Q: What does an optimally tuned hybrid (PBE-based, with a spin-orbit correction) give for Y4Ti3GeO14 [R-3m]?
A: The calculated Eg^dir − Eg (optimally tuned hybrid) is 0.19 eV.

Task: estimate the DFT (r2SCAN) result for Cd2 In1 Li1 Se4 [Pmn2_1].
Answer: V/N 27.6 Å^3/atom

Q: What does DFT (r2SCAN) give for the Er1 Ga2 Sm2 (221) surface [P4/mbm]?
A: The surface energy is 1.28 J/m2.

Task: estimate the HSEsol result for Ag5 O4 Si1 [Pnnm].
Answer: calculated bandgap energy 1.60 eV

Task: estimate the DFT (PBEsol) result for B12 Sc1 [Fm-3m].
Answer: theoretical density 2.89 g/cc, ΔE vs. competing phases -11 meV/atom and DOS at EF 0.08 per eV per atom
Experiment gives it a density of 2.836 g/cm³ (cubic, X-ray density).

Q: What does DFT (r2SCAN) give for B18 Cl1 N18 Zr36 [Cm] (spin polarisation off)?
A: The E_form is -1.30 eV atom⁻¹.

Task: estimate the DFT (r2SCAN) result for marcasite-type CuSe2.
Answer: shear modulus of elasticity 28 GPa and elastic modulus (E) 74 GPa

Q: What does DFT (r2SCAN) give for Cd2SiTe4 [I-4]?
A: The E_form is -0.36 eV atom⁻¹.

Q: What does hybrid DFT (HSE06) give for Ba2LaTaO6 [C2/m]?
A: The calculated minimum direct band gap is 5.21 eV.

Q: What does DFT (r2SCAN) give for Er1 Si1 Ti1 [P4/nmm] (remark: 4f moments left out)?
A: The total magnetic moment per atom is 0.16 Bohr magnetons per atom.

Q: What does the study of a defect (r2SCAN+rVV10, against HSE06's band edges) give for substitutional Hg on the Al site (HgAl) in ordered Ga0.25Al0.75Sb [P-43m]?
A: The formation energy of the defect with the Fermi level at mid-gap, under growth conditions that favour it is 0.54 eV.

Task: estimate the r2SCAN+U ΔSCF, scaled to measurement result for BaSiF6 [R-3m].
Answer: estimated position of the lowest-energy 4f–5d absorption of trivalent cerium 5.60 eV

Task: estimate the DFT (r2SCAN) result for Bi25AlO40 [P23] (no spin).
Answer: V/N 16.2 Å^3/atom

Q: What does r2SCAN+rVV10 give for AgTaWO6 [R3]?
A: The E_form is -2.28 eV atom⁻¹.

Task: estimate the r2SCAN+U result for MgV2O5 [Cmcm].
Answer: bulk modulus 111 GPa

Q: What does DFT (r2SCAN) give for EuGe2-type CaSi2?
A: The bulk modulus is 65 GPa.